First-principles data

[HSE] GaAl3N2Sb2 [P3m1]: softest optical mode frequency at q = 0 (negative if unstable) = -32.50 cm⁻¹
[HSE03] AlMgIr2 [#123] (remark: without LO-TO splitting): highest phonon wavenumber at q = 0 (without LO–TO splitting) = 393 cm⁻¹